- gallium phosphide (110)–V3Pd interface: r2SCAN with HSE06 band edges (remark: this method failed its lab check) barrier height ΦBn 0.95 eV, barrier height ΦBp 1.28 eV